Crystal & System & Functional & Remark & E$_{VBM}$ relative to the top-surface vacuum level, at k = Γ + 0.25(K − Γ) [eV] & Layer 1 character of the valence-band maximum (bottom layer = 1) [%] & Layer 2 character of the valence-band maximum (bottom layer = 1) [%] & Conduction-band minimum E$_{CBM}$ at fractional position 0.50 along Γ→M, with the vacuum level above set to zero [eV] & Share of the CBM partial charge density in layer 1 from the bottom [%] & Share of the CBM partial charge density in layer 2 from the bottom [%] \\
\hline
antiparallel bilayer PtS$_2$ with AbC AcB stacking & under a vertical pressure of 1 GPa, sites lettered from the bottom, anions in capitals & rev-vdW-DF2 with spin-orbit coupling & not checked against measurements & -5.864 & 56 & 44 & -4.898 & 37 & 63 \\